According to rev-vdW-DF2, the band of the O-H stretch of OH bonded to Hf (one mode per cell) at the reacting site after the step Hf-O-H* + HfCl4 → Hf-O-HfCl3* + HCl (earlier: HfCl4 binds at O-H and loses Cl as HCl, then H2O replaces the grafted group's Cl with OH, releasing HCl (three times)) on alpha-cristobalite SiO$_{2}$ (101) surface carrying 4.9 × 10¹⁴ single silanols/cm² (1.6 nm² cell) (remark: not checked against measurements; the product may have lower forms) has an infrared intensity (per cell, field normal to the surface) of 31 km/mol.

According to GGA-PBEsol, the band of the bend of GeH bonded to B, Ge and two Si (2 modes per cell) at the reacting site after the step BH3(g) + H* → BH2* + H2(g) (at a surface Ge atom next to Ge) on H-terminated Si(001)-(2×1) (2.4 nm² cell) (remark: not checked against measurements; the product may have lower forms; rough, from few k-points) has an infrared intensity (per cell, summed over both in-plane directions) of 260 km/mol.

According to rev-vdW-DF2, the band of the Si-C stretch of CH3 bonded to Si (mixed with the rock of CH3 bonded to Si; bend of NH bonded to two Si; one mode per cell) at the reacting site after the step N-H* + SiMe3Cl → N-SiMe3* + HCl on β-phase Si$_{3}$N$_{4}$ (0001) surface with areal densities of 6.0 NH$_{2}$/nm² and 6.0 NH/nm² (1.5 nm² cell) (remark: not checked against measurements; the product may have lower forms; less sure, as it couples to atoms that were held) has an infrared intensity (per cell, field normal to the surface) of 5.1 km/mol.